DFT results

Formula & Symmetry & Functional & Theoretical bandgap [eV] \\
\hline
BeCd2HgS4 & Pmm2 & HSE06@PBE & 1.91 \\